Nb6Mo5Mn (Immm), neutral Mn-on-Mo antisite (site 1 of 3), 24-atom cell, from the pure elements | r2SCAN+rVV10 | E_f 0.43 eV
Ni2ZnAl2 (P-3m1), neutral V_{Ni}, 30-atom host supercell, chemical potentials taken from the elemental phases | SevenNet-l3i5 (machine-learned potential) | E_f 1.26 eV
ordered ZnS0.125Se0.875 (Cm), neutral V_{Se} (site 3 of 5), 32-atom host supercell, chemical potentials taken from the elemental phases | r2SCAN | E_f 3.94 eV
NaBiTi2O6 (P4mm), neutral Ti vacancy, 40-atom cell, from the pure elements | HSE06 | E_f 12.71 eV
TaNbC (P3m1), neutral Ta_{Nb}, 27-atom host supercell, chemical potentials taken from the elemental phases | r2SCAN | E_f -0.13 eV
Al6AsSb5 (Cm), neutral Sb vacancy (site 3 of 5), 48-atom cell, from the pure elements | PBEsol (remark: doubtful: it relaxed to a cell whose proportions differ from the given one's by over 8%) | E_f 3.29 eV
ordered Mg0.2Cd0.8Se0.2Te0.8 (Cm), neutral V_{Cd} (site 2 of 4), 30-atom host supercell, chemical potentials taken from the elemental phases | PBEsol (remark: doubtful) | E_f 2.75 eV
ZrTaV4 (F-43m), neutral Vac_{V}, 24-atom host supercell, chemical potentials taken from the elemental phases | r2SCAN-L (remark: doubtful: it includes the strain energy of another functional's geometry) | E_f 2.16 eV
HfSnSi2O8 (Cmmm), neutral H_{i}, 48-atom host supercell, chemical potentials taken from the elemental phases | PET-OMat-S (machine-learned potential) | E_f 0.03 eV
Sc3In2AlN6 (P2/m), neutral V_{In}, 24-atom host supercell, chemical potentials taken from the elemental phases | HSE06 (remark: doubtful: it includes the strain energy of another functional's geometry) | E_f 5.28 eV
In6AlSb7 (I-4m2), neutral Sb vacancy (site 2 of 4), 28-atom cell, from the pure elements | mBEEF (remark: doubtful: it includes the strain energy of another functional's geometry) | E_f 2.31 eV
Rb2KCoH6 (Fm-3m), neutral V_{H}, 40-atom host supercell, chemical potentials taken from the elemental phases | LDA (remark: doubtful: it includes the strain energy of another functional's geometry) | E_f 1.70 eV
TiSi2C3 (P3m1), neutral Si-on-C antisite (next to 4 Si), 54-atom cell, from the pure elements | PBEsol | E_f 2.41 eV
In5AlP3As3 (P1), neutral V_{In} (site 3 of 5), 24-atom host supercell, chemical potentials taken from the elemental phases | PBEsol | E_f 3.58 eV
ordered Mg0.5Hg0.25Zn0.25S (P3m1), neutral F_{i}, 32-atom host supercell, chemical potentials taken from the elemental phases | r2SCAN+rVV10 | E_f -2.23 eV
TaCoSi (Pnma), neutral Ta vacancy, 24-atom cell, from the pure elements | AM05 (remark: doubtful: it includes the strain energy of another functional's geometry) | E_f 4.20 eV